amorphous InGaZnO4 of low density (4.75 g/cm³), 24 Ga atoms, defect-free, quenched sample 1 by DFT (r2SCAN) (remark: not checked against measurements; a learned potential made the glass) => mean initial-state Ga 1s binding-energy shift (of the 22 bonded to 4 O, relative to the mean of all) -0.01 eV
amorphous indium-gallium oxide (1:5 In:Ga), 60 Ga atoms, quenched structure 1, no defects by DFT (r2SCAN) (remark: not checked against measurements; a learned potential made the glass) => mean initial-state Ga 1s binding-energy shift (of the 31 bonded to 4 O, relative to the mean of all) 0.05 eV, mean initial-state Ga 1s binding-energy shift (of the 25 bonded to 5 O, relative to the mean of all) 0.00 eV, mean initial-state Ga 1s binding-energy shift (of the 4 bonded to 6 O, relative to the mean of all) -0.40 eV
a-In–Ga–Zn–O with cation ratio In:Ga:Zn = 5:1:6, 6 Ga atoms, quenched structure 2, no defects by DFT (r2SCAN) (remark: not checked against measurements; a learned potential made the glass) => mean initial-state Ga 1s binding-energy shift (of the 5 bonded to 4 O, relative to the mean of all) -0.02 eV